r2SCAN run on strontianite (SrCO3) (space group Pnma), (210) surface finished: surface formation energy = 0.55 J/m2
r2SCAN run on Os2MgO6(02-21) (space group P321, #150) finished: surface formation energy = 1.71 J/m2